Computed values

Crystal & Space group & Case & Functional & Remark & Result \\
\hline
C & Fd-3m & Be on C's site next to O on C's site, charge -1, spin 1/2, about Cs symmetry, nucleus: O with 2 C at 1.45 Å and 1 Be at 1.62 Å, part of the defect, 2.07 Å from the atom with the most spin & PBEsol on HSE06 geometries & the sign means little, as η is near 1 & oxygen-17 quadrupole coupling constant (QCC) -10.4 MHz \\
silicon (100) surface in the 2×1 reconstruction with one hydrogen atom at each end of every dimer & - & etch step (*Si)2(*SiH)Si(OCH3) + HCl(g) → (*Si)2SiCl(OCH3) + *SiH2 (HCl breaking the Si-Si dimer bond), 1.18 nm² cell & r2SCAN+rVV10 & - & Si-Cl distance at the transition state (a bond that the reaction forms) 3.16 Å; Si-H distance at the transition state (a bond that the reaction forms) 1.73 Å; scissile Cl–H bond length in the transition structure 1.80 Å; TS bond distance of the Si–Si bond cleaved in the reaction 2.93 Å; TS imag. freq. (lower limit) 691 cm⁻¹ \\
the gas-phase ligand exchange MoI4 + SiH(CH3)3 → MoHI3 + SiI(CH3)3 & - & - & ωB97X-D3(BJ) & - & length of the new molybdenum–hydrogen bond in the first reaction product 1.65 Å; BO_Mayer(Mo–H) of the new bond in product 1 0.97; partial atomic charge (Hirshfeld) on Mo in product 1 0.36 e; newly formed Si–I bond distance in product 2 2.45 Å; Mayer bond order of the new Si-I bond in the second product 1.06; Hirshfeld charge on Si in the second product 0.35 e \\
monoclinic HfO2 (-111) surface after fluorination (18.3 × 10¹⁴ F atoms/cm²) & - & surface Hf atom (bonded to 3 O, 4 F and H; 2.2 Å below the adsorbate-free surface's top heavy atom) beside intact adsorbed SiH3(NiPr2), coverage 0.76 per nm² & r2SCAN ΔSCF on r2SCAN+rVV10 geometries & its lab check passed, but had no case like this; the surface is metastable, as it has a lower form; its calibration, in a metal, may not carry over; a bond of the surface opens; less sure, as electrons probably drifted into a level that the hole pulls down; less sure for a transition metal in a compound & Hf 4f7/2 binding energy (referenced to the vacuum level of the adsorbate-free surface, calibrated to one measured line) 24.33 eV \\
2H-MoS2 & P6_3/mmc & Ta substituting for Mo next to N substituting for S, 2H polytype, at the measured lattice, charge 0, atom: Mo with 1 N at 2.00 Å and 5 S at 2.40 to 2.43 Å, 2.0 Å from the defect & HSE06 ΔSCF on r2SCAN geometries & such values missed their lab check, which had only other elements & Mo 3d core-level shift (CLS) referenced to the ideal bulk crystal -0.06 eV \\
MgZnSe2 & P-4m2 & Bi substituting for Mg, an ordered alloy & HSE06 & this charge state isn't settled & minimum Bi–Se interatomic distance in charge state +2 2.70 Å; off-centre displacement of the Bi atom at charge +2 0.01 Å \\
Si solute atom at a CSL interface of Cu(111) and Ti(0001) & - & one solute atom per 0.66 nm², matched at 4:3 surface cells, rotated by 30°, Ti strained by -0.6% and -0.6% & RPBE & the same calculation in r2SCAN missed its lab check; an idealized interface, with no sites tried inside the Ti; the conductor would break within itself first & Rice-Wang embrittlement energy per solute atom, signed negative for embrittlers and positive for cohesion enhancers, solute ending up on the Ti fracture surface 0.31 eV \\
anatase TiO2 (I41/amd) with a 3.12% Ta fraction on the Ti sublattice (9.1×10²⁰ cm⁻³) & - & periodic array of neutral dopants, at the undoped r2SCAN lattice, no spin-orbit coupling & TASK on r2SCAN geometries & not checked against measurements & number of free electrons donated by each dopant atom 1 \\
magnesium and tin co-doped zinc blende GaN, 25 at.% Mg and 25 at.% Sn on the cation sublattice & - & stress-free, one quasi-random Ga24Mg12Sn12N48 cell & PBEsol & not checked against measurements & unit-cell edge length a 4.659 Å \\
protonolysis reaction Hf(NH2)2F2(g) + NH3(g) → Hf(NH2)3F(g) + HF(g) & - & - & collision-limit rate theory on r2SCAN-D4//ωB97X-D3(BJ) & the same calculation in ωB97M-V missed its lab check on rates; no saddle was found, and the real rate may be far lower & upper-bound log₁₀[k_∞(100 °C)/(cm³ molec⁻¹ s⁻¹)] -26.5; upper-bound log₁₀[k_∞(200 °C)/(cm³ molec⁻¹ s⁻¹)] -22.8; upper-bound log₁₀[k_∞(300 °C)/(cm³ molec⁻¹ s⁻¹)] -20.4; upper-bound log₁₀[k_∞(400 °C)/(cm³ molec⁻¹ s⁻¹)] -18.7 \\
thermal ALD of Cu on Cu(111) from Cu(P(CH3)3)Cp, then CH3CH2I, then H2 & - & doses: 10 Pa for 2 s then 100 Pa for 10 s then 100 Pa for 10 s, with 5 s purges & a mean-field microkinetic model on RPBE//rev-vdW-DF2 (worse than guessing on published processes) & this model missed its lab check; the precursor already loosens a ligand as it lands; the model has no sink for the precursor's carbon, so any that stays limits growth; etching; that may be false, as this functional puts deposition too far uphill; etching may be this functional's error & net growth per cycle (GPC) of Cu at 400 °C -1.3 atoms/nm² \\
HfO2 on the In-terminated InP(001) surface & - & In atom (bonded to 2 O at 2.06 to 2.32 Å and 2 P at 2.52 to 2.55 Å; 2.6 Å from the defect's centre; 0.8 Å into the InP from the interface) at interstitial H (charge +1; at the interface) in a stack & HSE06 ΔSCF & atoms' shifts narrowly missed their lab check; one small model of the interface & In 3d BE shift (reference: mean line position inside defect-free InP) 0.42 eV \\
initially pristine α-MoO3(010) after substitution of 2 F for each of 3.1 O atoms per nm² & - & 1.29 nm² cell & r2SCAN+rVV10 & the slab may be too thin & n_bb,broken per simulation cell 0 \\
bare wurtzite ZnO(10-10) & - & C atom (in C5H7O2; bonded to 3 H and C; one of 2 alike) of reacted acetylacetone (enol) (split into C5H7O2 (on Zn) and H (on O)), coverage 0.75 per nm² & HSE06 ΔSCF on r2SCAN+rVV10 geometries & other products may be lower & C 1s binding energy (referenced to the vacuum level of the adsorbate-free surface, calibrated to one measured line) 290.36 eV \\
non-crystalline Ga-Zn oxide of metal composition Ga:Zn = 2:1 & - & metal with a share of the trapped electrons at an O vacancy holding one H (charge -1; with two electrons trapped on metals) & HSE06 ΔSCF on r2SCAN geometries & not checked against measurements; a learned potential made the glass; some sites may ionize in a larger cell; some sites include a lasting rearrangement of the glass & Ga 2p XPS BE shift variability between sites where the probed atom is Ga (1 SD, n = 40) 0.26 eV; Zn 2p XPS BE shift variability between sites where the probed atom is Zn (1 SD, n = 11) 0.35 eV \\
amorphous Si2N2O with surface concentrations [NH2] = 1.7 nm⁻², [OH] = 3.4 nm⁻² and [NH] = 3.4 nm⁻² & - & etch step (*N)(*O)2Si(NH2) + HF(g) + H2O(g) → (*O)2SiF(NH2) + *NH + H2O(g) (HF breaking the Si-N back bond, with H2O as the proton's relay), at the Si that starts bonded to O at 1.63, O at 1.64, N at 1.71 and N at 1.72 Å, whose 1.72 Å bond breaks, 1.18 nm² cell & r2SCAN+rVV10 & its edge-sharing tetrahedra may be unusually reactive; one patch of a glass that a learned potential made; one site of one small amorphous model; the surface is metastable, as it has a lower form & position of the slab's highest occupied electronic level after the step and loss of any gaseous product (vacuum level set to zero) -5.55 eV; E_LUMO − E_vac of the slab (after the step, any gaseous product desorbed) -1.13 eV; outward dipole difference per cell, μ_final − μ_initial, between the surfaces after and before the step, with any gaseous product desorbed 0.03 e Å \\
gaseous Ti(CH3S)F3 & - & - & ωB97X-D3(BJ) & - & electric dipole moment 2.24 D \\
conversion of adsorbed Ru(acac)2(CO)2 into adsorbed Ru(acac)2(CO) plus adsorbed CO on Ru(10-15) covered beforehand with 10.6 B per nm² & - & 1.69 nm² cell, acac: acetylacetonate & harmonic transition-state theory on r2SCAN+rVV10//rev-vdW-DF2 & the same calculation in rev-vdW-DF2 missed its lab check on clean surfaces' barriers; the surface itself rearranges; the search may have missed a lower arrangement of the layer; DFT didn't follow the whole path; may be too fast, as any rise to the separated fragments isn't counted & decadic logarithm of the forward rate coefficient in s⁻¹ at 200 °C 5.7; decadic logarithm of the forward rate coefficient in s⁻¹ at 300 °C 7.1; decadic logarithm of the forward rate coefficient in s⁻¹ at 400 °C 8.0; log10 of the probability of reaction per surface impingement from the gas at 300 °C 0.0 \\
HCOOH* → CHOH* + O* step on iridium(111) carrying 2.5 preadsorbed N,N'-dimethylacetamidinate (Me-amd) ligands per nm² & - & 1.61 nm² cell, Me-amd: N,N'-dimethylacetamidinate & rev-vdW-DF2 & this method missed its lab check on clean surfaces' barriers; it binds differently on the clean surface; the clean surface's cell may differ in width & coverage-induced shift of the transition-state energy from its clean-surface value, both relative to the gas phase -0.04 eV \\
reaction SiH3CH3* → CH3* + SiH3* on Si-terminated TaSi2(10-12) precovered with 7.9 CH3 per nm² & - & 1.53 nm² cell & optB88-vdW//rev-vdW-DF2 & not checked against measurements; the surface itself rearranges; the layer rearranges into a lower form than its reference; an adsorbed state may be short-lived; the layer rearranges into a higher form than its reference, and a lower one may exist; the layer has a lower arrangement that the search missed & energy change of the surface reaction, each species adsorbed on its own 0.32 eV \\
3C-SiC & - & Si self-interstitial, net spin 0 μB at charge +4 and 1 μB at charge +3 & r2SCAN & depends on the cell's size; such values missed their lab check & E_rel (q = +4, from the q = +3 geometry) 0.14 eV; Huang–Rhys factor on the q = +4 potential energy surface, starting from the q = +3 structure 1.5; effective phonon energy ħΩ in charge state +4, along the +4/+3 configuration coordinate 69 meV; E_rel (q = +3, from the q = +4 geometry) 0.13 eV; Huang–Rhys factor on the q = +3 potential energy surface, starting from the q = +4 structure 1.4; effective phonon energy ħΩ in charge state +3, along the +4/+3 configuration coordinate 61 meV \\
6-atom indium cluster supported on β-Si3N4(10-10) bearing 4.5 NH2 and 4.5 NH per square nanometre & - & unreacted with the surface & r2SCAN+rVV10 & this method missed its lab check; the flat form may be barely stable, or a saddle; the flat form isn't level & total energy difference, heaped or upright configuration minus flat-lying configuration -1.07 eV \\
clean (001)-oriented β-Mo2N slab & - & etch step CH3F(g) → CH3 (on 1 Mo) + F (on 1 Mo) (CH3F breaking its C-F bond), 1.44 nm² cell & r2SCAN+rVV10 & not checked against measurements; its electronic state is in doubt; r2SCAN+rVV10's magnetism here may be an artefact; the surface is metastable, as it has a lower form & activation energy from the adsorbed state 0.76 eV; transition state energy with respect to the separated reactants 0.19 eV; reverse activation barrier, E_a,rev 2.70 eV; overall activation barrier (maximum energy increase from any state to a subsequent one) 0.76 eV \\
amorphous indium gallium zinc oxide with an atomic ratio of In:Ga:Zn = 1:3:2 & - & O atom (neighbours Ga at 1.84 Å (which has 4 O), Ga at 1.88 Å (5 O), In at 2.17 Å (5 O)), defect-free, quenched sample 7, 1 eV broadening, energy scale calibrated to ZnO's measured peak & r2SCAN with a full core hole & not checked against measurements; a learned potential made the glass & oxygen K-edge photoabsorption cross section at peak 1 of 3 1.02 Mb; oxygen K-edge photoabsorption cross section at peak 2 of 3 1.04 Mb; oxygen K-edge X-ray absorption cross section at peak 3 of 3 0.61 Mb \\